Calculated properties

r2SCAN run on ScTiNi₂ intermetallic [Fm-3m, #225], (111)-oriented surface, ISPIN = 1 finished: specific surface energy = 1.72 J/m²
r2SCAN run on NiMn5Ga2O12 [P-1] finished: crystal density = 5.73 g/cc, atomisation energy per atom = 4.86 eV atom⁻¹